r2SCAN+rVV10 predicts that the etch step (*Si)GeBr3 + HF(g) + H2O(g) → *SiH + GeBr3F(g) + H2O(g) (HF breaking the last Ge-Si back bond, with H2O as the proton's relay) on Si(111) with a monolayer of H (one on each outermost Si atom) (1.15 nm² cell) has a lower bound on the transition state's imaginary frequency of 1141 cm-1.

r2SCAN+rVV10 predicts that the etch step (*O)Si(CH3)3 + HF(g) + NH3(g) → (*O)SiF(CH3)2 + CH4(g) + NH3(g) (HF replacing CH3, with NH3 as the proton's relay) on α-cristobalite SiO2(101) with 2.4 -OSi(CH3)3 nm⁻² and 2.4 OH nm⁻² (1.63 nm² cell) has a lower bound on the transition state's imaginary frequency of 964 cm-1.